First-principles data

orthorhombic Pd₂Mn [Pnma] was studied in PBEsol, where its lattice parameter along the a axis equals 5.397 Å, its b-axis length equals 3.931 Å, its unit cell dimension c equals 8.040 Å, its density ρ equals 10.43 g/cm³ and its mean nearest-neighbour distance equals 2.655 Å.
Within PBEsol, MgZn5S6 [C222] is found to have an electron effective mass of 0.18 m0.
Within LDA, monoclinic ZrNaPO₅ [C2/c] (+3.6% biaxial strain in the (001) plane) (remark: doubtful) is found to have a directionally averaged hole effective mass (harmonic mean) of 0.886 m0.
Within r2SCAN+D3(BJ), triclinic C₄H₅NO₄S [P1̄] (+2% biaxial strain in the (100) plane, other dimensions held) (remark: doubtful) is found to have an electron effective mass of 3.16 m0.
monoclinic In₄BAs₃Sb₂ [Cm] (+2% biaxial strain in the (001) plane) was studied in r²SCAN, where its lattice parameter along the a axis equals 14.42 Å, its b-axis length equals 4.316 Å, its unit cell dimension c equals 10.40 Å, its density ρ equals 5.551 g/cm³, its mean nearest-neighbour distance equals 2.488 Å and its distance from antimony to the closest atom in its first coordination shell equals 2.335 Å.
Within PBEsol, tetragonal CdNi₃ [I4/mmm] is found to have a mean atomic volume of 12.4 Å³/atom.
tetragonal PdRuTi₄ [P4/mmm] was studied in AM05 (remark: doubtful: it includes the strain energy of another functional's geometry), where its formation enthalpy equals -0.49 eV per atom.
orthorhombic NiBeMg₅S₈ [Immm] was studied in PBEsol, where its K0 equals 70 GPa.
Cd3Mg3Se2Te4 [Cm] was studied in HSE12s, where its calculated smallest direct gap equals 2.268 eV.
rhombohedral GaSrB₂O₆ [R3̄] was studied in r²SCAN, where its calculated electronic band gap equals 0.00 eV.
orthorhombic ZnAu₂GeS₄ [Pmn2₁] was studied in r²SCAN, where its calculated smallest direct gap equals 1.321 eV.
TaWNb2Si4P4 [I4mm] was studied in PET-OMat-S (machine-learned potential), where its K0 equals 175 GPa.